crystal; space group; system; theory; remark; result; lab value
tetragonal Zr₃GeO₈; I-42m; face: (0 0 1); a learned potential, on slabs that it relaxed and DFT didn't; -; "average surface energy of the equilibrium crystal shape from slabs relaxed with a machine-learned potential rather than DFT 1.77 J m-2; Wulff area fraction of the main facet family from slabs relaxed with a machine-learning potential but not with DFT 39 %; equilibrium morphology flatness from MLFF-optimised slabs without DFT re-optimisation 1.1; Wulff shape elongation (MLIP-relaxed slabs, no DFT relaxation) 1; Wulff shape sphericity (MLIP-relaxed slabs, no DFT relaxation) 0.96; A({001})/A_total in the Wulff construction (slabs relaxed by MLIP only, not DFT) 10 %"; -
tetragonal Fe₂RhB₂; P4/mbm; -; DFT-r2SCAN; -; "ρ 8.21 g/cm³; decomposition energy (negative if stable) 152 meV per atom; cohesive energy E_c 5.59 eV per atom; DOS(E_F) 0.62 per eV per atom"; -
monoclinic Pd₆C; C2/c; -; DFT-r2SCAN; -; "ρ 11.04 g/cm³; cohesive energy E_c 4.56 eV per atom; DOS(E_F) 0.342 per eV per atom"; -
cubic Li₃Tl; Fm-3m; -; DFT-r2SCAN; -; "ρ 5.09 g/cm³; decomposition energy (negative if stable) -7 meV per atom; cohesive energy E_c 1.96 eV per atom; DOS(E_F) 0.36 per eV per atom"; -
(1 0 1) monoclinic ordered Sr₁.₂₅Ca₀.₇₅Si surface; Pm; -; DFT-r2SCAN; may be polar; surface energy per unit area 0.8 J m-2; -
(1 1 0) tetragonal BaLa₄Ag₅ surface; P4/mmm; -; DFT-r2SCAN; -; WF 2.8 eV; -
TaP; Fm-3m; no spin; DFT-r2SCAN; -; "ρ 10.98 g/cm³; cohesive energy E_c 6.12 eV per atom; DOS(E_F) 0.652 per eV per atom"; TaP (NbAs type, I41md): density = 10.9 g/cm³
K2AgBiCl6; Fm-3m; (110) surface; r2SCAN+rVV10; perhaps lowered by a distortion; surface energy per unit area 0.2 J m-2; -
orthorhombic Cr₂SnTeO₈; Cmmm; -; DFT-HSE06; -; ΔH_f -1.7 eV per atom; -
cubic Cs₁₆Ag₈Sc₇AlBr₄₈; Fm-3m; -; HSEsol; -; theoretical E_g 3.8 eV; -
(1 0 2) orthorhombic Ag₄Sb₂O₅ surface; Pnna; -; DFT-r2SCAN; -; surface energy per unit area 0.2 J m-2; -
(1 1 0) tetragonal SrZn₃Ga surface; I4mm; -; DFT-r2SCAN; -; surface energy per unit area 0.9 J m-2; -